Calculated properties

| Crystal | System | Functional | Remark | Result |
|---|---|---|---|---|
| a-HfO2 carrying 6.7 OH nm⁻², 3.3 nm⁻² of which were then replaced by Cl | recoil ejection of Hf from the surface, kick along the outward normal to the Hf atom, which has 5 Hf-O and 2 Hf-Cl bonds to the surface and lies 3.39 Å below the highest atom, 1.19 nm² cell at 0 K, one trajectory after a recoil of 15.57 eV, the departing fragment being the kicked atoms with any ligands that hung on them, less any that have broken away | r2SCAN molecular dynamics | may be off, as the trajectory didn't conserve energy well; a learned potential made the glass | m_sph of the departing fragment at t = 13.3 fs 0.00 μ_B; m_sph of the departing fragment at t = 28.3 fs 0.00 μ_B; m_sph of the departing fragment at t = 44.8 fs 0.00 μ_B; m_sph of the departing fragment at t = 67.3 fs 0.00 μ_B; m_sph of the departing fragment at t = 95.8 fs 0.00 μ_B; m_sph of the departing fragment at t = 128.5 fs 0.00 μ_B |
| initially bare Al(110), then modified (added Cl: 6.7 per nm²) | recoil ejection of Al from the surface, kick along the outward normal to the Al atom, which has 7 Al-Al and 2 Al-Cl bonds to the surface and lies 2.08 Å below the highest atom, 0.90 nm² cell at 0 K, one trajectory after a recoil of 8.192 eV, the departing fragment being the kicked atoms with any ligands that hung on them, less any that have broken away | r2SCAN molecular dynamics | - | m_sph of the departing fragment at t = 143.04 fs 0.00 μ_B; m_sph of the departing fragment at t = 162.52 fs 0.18 μ_B; m_sph of the departing fragment at t = 188.38 fs 0.11 μ_B |
| fluorinated Al2O3(0001) (α phase) with 5.1 terminal and 5.1 bridging F atoms/nm² | recoil ejection of AlF from the surface, single trajectory, E_recoil = 33.07 eV, AlF with its bridging ligands kicked collectively along the outward normal, 5 Al–O + 2 F–Al bonds to the surface, Al depth 3.24 Å below the top atom, cell area 1.37 nm², 0 K, leaving fragment = kicked atoms + ligands still attached − any lost | r2SCAN molecular dynamics | - | m_sph of the departing fragment at t = 37.67 fs 0.00 μ_B; m_sph of the departing fragment at t = 44.59 fs 0.00 μ_B; m_sph of the departing fragment at t = 53.11 fs 0.00 μ_B; m_sph of the departing fragment at t = 64.49 fs 0.07 μ_B; m_sph of the departing fragment at t = 78.71 fs 0.00 μ_B; m_sph of the departing fragment at t = 97.52 fs 0.11 μ_B |
| monoclinic ZrO2 (-111) slab, initially bare and then modified by exchanging O for 2 Cl (3.0 per nm²) | recoil ejection of Zr from the surface, kick along the outward normal to the Zr atom, which has 4 Zr-O and 2 Zr-Cl bonds to the surface and lies 2.35 Å below the highest atom, 1.33 nm² cell at 0 K, one trajectory after a recoil of 20.5 eV, the departing fragment being the kicked atoms with any ligands that hung on them, less any that have broken away | r2SCAN molecular dynamics | may be off, as the trajectory didn't conserve energy well | m_sph of the departing fragment at t = 112.32 fs 0.00 μ_B; m_sph of the departing fragment at t = 172.08 fs 0.00 μ_B; m_sph of the departing fragment at t = 208.84 fs 0.00 μ_B; m_sph of the departing fragment at t = 244.15 fs 0.00 μ_B; m_sph of the departing fragment at t = 285.1 fs 0.00 μ_B |
| initially bare Cu(110), then modified (added Cl: 11.2 per nm²) | recoil ejection of Cu from the surface, kick along the outward normal to the Cu atom, which has 3 Cu-Cu and 3 Cu-Cl bonds to the surface and lies 0.84 Å below the highest atom, 0.72 nm² cell at 0 K, one trajectory after a recoil of 4.862 eV, the departing fragment being the kicked atoms with any ligands that hung on them, less any that have broken away | r2SCAN molecular dynamics | - | m_sph of the departing fragment at t = 14.69 fs 0.00 μ_B; m_sph of the departing fragment at t = 27.08 fs 0.00 μ_B; m_sph of the departing fragment at t = 43.12 fs 0.00 μ_B; m_sph of the departing fragment at t = 61.64 fs 0.00 μ_B; m_sph of the departing fragment at t = 80.74 fs 0.00 μ_B; m_sph of the departing fragment at t = 116.18 fs 0.00 μ_B |
| HCl-modified H-Si(110) (originally one H on each top Si, 3.2 HCl/nm² added) | recoil ejection of Cl from the surface, kick along the outward normal to the Cl atom, which has 1 Cl-Si bond to the surface and is outermost, 1.25 nm² cell at 0 K, one trajectory after a recoil of 5.304 eV, the departing fragment being the kicked atoms with any ligands that hung on them, less any that have broken away | r2SCAN molecular dynamics | - | m_sph of the departing fragment at t = 9.88 fs 0.00 μ_B; m_sph of the departing fragment at t = 21.43 fs 0.00 μ_B; m_sph of the departing fragment at t = 34.54 fs 0.00 μ_B; m_sph of the departing fragment at t = 52.14 fs 0.00 μ_B; m_sph of the departing fragment at t = 159.94 fs 0.07 μ_B; m_sph of the departing fragment at t = 222.37 fs 0.09 μ_B |